Computed values

crystal; space group; method; remark; result
Bi2SnO5; Cmc2_1, No. 36; r2SCAN; -; "ρ 8.061 g/cm3; average nearest-neighbor distance ⟨dNN⟩ 2.056 Å; a 16.61 Å; b 5.577 Å; c-axis lattice parameter 5.484 Å; avg. distance from Sn to its 4 NNs 1.965 Å"
BeHg2ZnSeTe3; Pm, No. 6; PBEsol; -; "ρ 6.970 g/cm3; average nearest-neighbor distance ⟨dNN⟩ 2.496 Å; a 6.089 Å; b 4.285 Å; c-axis lattice parameter 8.559 Å; lattice angle β of the conventional cell 90.21 deg"
MgCdAgInS4; Cm, No. 8; r2SCAN; -; "ρ 4.172 g/cm3; average nearest-neighbor distance ⟨dNN⟩ 2.458 Å; a 15.01 Å; b 4.098 Å; c-axis lattice parameter 7.110 Å; lattice angle β of the conventional cell 117.4 deg"
Sr4Ca2Pt3Li3; P1; r2SCAN; -; "ρ 4.608 g/cm3; average nearest-neighbor distance ⟨dNN⟩ 2.824 Å; a 7.513 Å; b 7.528 Å; c-axis lattice parameter 8.008 Å; avg. distance from Sr to its 6 NNs 3.208 Å"
AlGa3Sb4O16; C2; r2SCAN; -; "ρ 6.468 g/cm3; average nearest-neighbor distance ⟨dNN⟩ 1.948 Å; a 9.078 Å; b 11.14 Å; c-axis lattice parameter 6.717 Å; lattice angle β of the conventional cell 132.3 deg"
HfZrZn2Ga4; I4/mmm; PBEsol; -; "ρ 8.744 g/cm3; average nearest-neighbor distance ⟨dNN⟩ 2.827 Å; a 5.708 Å; c-axis lattice parameter 7.919 Å; avg. distance from Zr to its 12 NNs 2.836 Å; avg. distance from Hf to its 12 NNs 2.836 Å"
CuAu3Ag2In4Sn2; Fmm2, No. 42; r2SCAN; -; "ρ 9.713 g/cm3; average nearest-neighbor distance ⟨dNN⟩ 2.723 Å; a 9.184 Å; b 9.227 Å; c-axis lattice parameter 12.64 Å; avg. distance from Au to its 8 NNs 2.827 Å"
Ti6O2N; P4_2/mnm, No. 136; r2SCAN; -; "ρ 5.028 g/cm3; average nearest-neighbor distance ⟨dNN⟩ 2.045 Å; a 4.942 Å; c-axis lattice parameter 9.011 Å; avg. distance from O to its 6 NNs 2.082 Å"
MnBe3Se4; P-43m, No. 215; r2SCAN; not the ground state; "ρ 4.301 g/cm3; average nearest-neighbor distance ⟨dNN⟩ 2.298 Å; a 5.356 Å; avg. distance from Be to its 4 NNs 2.275 Å; avg. distance from Mn to its 4 NNs 2.465 Å"
Ni4CuRhAl8; Cmmm, No. 65; r2SCAN; -; "ρ 5.405 g/cm3; average nearest-neighbor distance ⟨dNN⟩ 2.533 Å; a 3.912 Å; b 24.78 Å; c-axis lattice parameter 3.911 Å; avg. distance from Cu to its 14 NNs 2.675 Å"
PbCu2O3; Cmmm, No. 65; r2SCAN; -; "ρ 7.727 g/cm3; average nearest-neighbor distance ⟨dNN⟩ 2.027 Å; avg. distance from Pb to its 8 NNs 2.682 Å"
Pd3B2; R-3c; r2SCAN; -; "ρ 9.506 g/cm3; average nearest-neighbor distance ⟨dNN⟩ 2.128 Å; a 5.668 Å; c-axis lattice parameter 12.84 Å; avg. distance from Pd to its 4 NNs 2.180 Å"
NbCr2W2; Cm, No. 8; r2SCAN; -; "ρ 12.86 g/cm3; average nearest-neighbor distance ⟨dNN⟩ 2.604 Å; a 12.68 Å; b 4.354 Å; c-axis lattice parameter 5.326 Å; lattice angle β of the conventional cell 97.73 deg"
Sr2Li2CuAgO4; C2; HSE06; -; "ρ 4.787 g/cm3; average nearest-neighbor distance ⟨dNN⟩ 1.983 Å; a 7.700 Å; b 7.608 Å; c-axis lattice parameter 10.06 Å; lattice angle β of the conventional cell 89.89 deg"
La3ScCo4Ge2Si2; I4mm, No. 107; r2SCAN; -; "ρ 6.365 g/cm3; average nearest-neighbor distance ⟨dNN⟩ 2.524 Å; a 5.542 Å; c-axis lattice parameter 15.27 Å; avg. distance from La to its 8 NNs 3.086 Å; avg. distance from Sc to its 8 NNs 2.761 Å"
CaAgBi; Pnma, No. 62; r2SCAN; -; "ρ 7.424 g/cm3; average nearest-neighbor distance ⟨dNN⟩ 3.056 Å; a 7.874 Å; b 4.659 Å; c-axis lattice parameter 8.705 Å; avg. distance from Bi to its 9 NNs 3.149 Å"
Ba3Sr2Nb4O15; P3m1, No. 156; HSE06; -; "ρ 5.976 g/cm3; average nearest-neighbor distance ⟨dNN⟩ 2.069 Å; a 5.736 Å; c-axis lattice parameter 11.69 Å; avg. distance from Ba to its 12 NNs 2.880 Å; avg. distance from Sr to its 12 NNs 2.893 Å"
Ca4Mg3CoS8; Fmm2, No. 42; r2SCAN; -; "ρ 2.696 g/cm3; average nearest-neighbor distance ⟨dNN⟩ 2.497 Å; a 7.666 Å; b 9.746 Å; c-axis lattice parameter 18.09 Å; avg. distance from Mg to its 5 NNs 2.470 Å"
Sr2Pd6Ga; C2/m; r2SCAN; -; "ρ 8.519 g/cm3; average nearest-neighbor distance ⟨dNN⟩ 2.634 Å; a 9.975 Å; b 5.788 Å; c-axis lattice parameter 6.180 Å; lattice angle β of the conventional cell 105.1 deg"
BaPbTa15O32; R3, No. 146; r2SCAN; -; "ρ 9.493 g/cm3; average nearest-neighbor distance ⟨dNN⟩ 1.996 Å; a 7.799 Å; c-axis lattice parameter 35.57 Å; avg. distance from Ba to its 12 NNs 3.031 Å; avg. distance from Pb to its 12 NNs 3.069 Å"
Pu4As3P; Pm-3m, No. 221; PBEsol; -; "ρ 10.94 g/cm3; average nearest-neighbor distance ⟨dNN⟩ 2.859 Å; a 5.719 Å; avg. distance from As to its 6 NNs 2.859 Å; avg. distance from P to its 6 NNs 2.859 Å"
AgSnSb; Pbca, No. 61; PBEsol; -; "ρ 7.877 g/cm3; average nearest-neighbor distance ⟨dNN⟩ 2.804 Å; a 7.241 Å; b 7.440 Å; c-axis lattice parameter 10.90 Å; avg. distance from Ag to its 6 NNs 2.894 Å"
Nb2CrRu3; R-3m, No. 166; PBEsol; -; "ρ 10.21 g/cm3; average nearest-neighbor distance ⟨dNN⟩ 2.574 Å; a 5.116 Å; c-axis lattice parameter 11.65 Å; avg. distance from Ru to its 12 NNs 2.714 Å"
CaMgCu4Si2Se6Te2; Cm; HSE06; -; "ρ 4.745 g/cm3; average nearest-neighbor distance ⟨dNN⟩ 2.406 Å; a 10.83 Å; b 8.528 Å; c-axis lattice parameter 8.377 Å; lattice angle β of the conventional cell 92.72 deg"